Calculated properties

1. NdSb3Se6 in P21/m: r²SCAN+rVV10 binding energy of chains 648 meV/Å